Si₆CGe₅ (C2) by r²SCAN0 => calculated widest gap near the Fermi level 1.433 eV, calculated gap between filled and empty levels 1.433 eV
La₄InSnGe₄ (P4/m) by HSE06 => calculated band gap 0.00 eV
Co₂PdNi (P6̄m2) by PBEsol => density of states within about 0.4 eV of the Fermi level 1.098 states/eV per atom, spin polarisation near the Fermi level -62.00 %, largest spin moment on one atom 1.792 μB
Ca3Pd2Au7 (C2/m), (100) surface, 9.0 Å film by PBEsol => surface energy 1.04 J/m²
HfCo₂B₂ (I4/mmm) by SevenNet-0 (machine-learned potential) => lowest optical phonon at the zone centre (negative if imaginary) 120.4 cm⁻¹
iron carbide (P6₃22), V_{C}⁰, supercell of 24 atoms, under carbon-rich conditions by r2SCAN => formation energy 0.34 eV
Be3HgTe4 (P-43m) by r2SCAN => formation energy -0.34 eV per atom
corundum-type vanadium sesquioxide (R3̄c), Li_{V}, sublattice concentration 1/16 by GAM (remark: doubtful: it includes the strain energy of another functional's geometry) => substitution energy -0.80 eV
YZnIn₂ (P4/mmm), Zn_{In}⁰, pure-element reservoirs, 32-atom supercell by r2SCAN => formation energy 0.42 eV
TaMo₂BC (Pmc2₁) by PBEsol (remark: doubtful: the cell and its end members may not have kept one structure) => energy of mixing from TaMo2B2 and TaMo2C2 in the P4/mbm structure 49.71 meV/atom
ordered ZnS₀.₇₅Te₀.₂₅ (Cm), Oᵢ⁰, 32-atom supercell by HSE06 => calculated widest gap near the Fermi level 1.801 eV, calculated gap between filled and empty levels 1.801 eV
ScIrSn(101̄0) (P6̄2m), thickness t = 19.5 Å by r2SCAN => density of states within about 0.2 eV of the Fermi level 0.534 states/eV per atom